First-principles data

vdW-DF gives Mg₄TiIn (space group Amm2) (remark: doubtful: it includes the strain energy of another functional's geometry) a mixing energy relative to Ti₅In and Mg₅In in the Amm2 structure of 92.12 meV per atom.